Simulation summary

- hydroxylated α-cristobalite SiO2(101) (single silanols, 4.9 OH/nm²), band of the rock of CH2 bonded to C and N (mixed with the rock of CH3 bonded to C; the highest in wavenumber of 3 such; 2 modes per cell) at the reacting site after the step O-H* + Hf(NEt2)4 → O-Hf(NEt2)3* + HNEt2, computational cell 1.6 nm² in area: PBEsol (remark: such values missed their lab check in r2SCAN+rVV10; the product may have lower forms) intensity-weighted mean harmonic frequency 1163 cm-1